{"compound": "ZnCdTi4O10", "space_group": "No. 38", "method": "GFN1-xTB (tight binding)", "remark": "doubtful", "hole effective mass mh* harmonically averaged over directions [m_e]": 2.253}
{"compound": "Rb2TeCl4I2", "space_group": "No. 87", "system": "lattice fixed to that of Cs2TeCl4I2", "method": "r²SCAN", "lowest zone-center optical phonon frequency (negative if imaginary) [cm⁻¹]": 27.17, "mean electronic dielectric constant ε∞": 3.526, "directionally averaged long-wavelength refractive index": 1.878, "birefringence Δn (ne − no)": 0.314}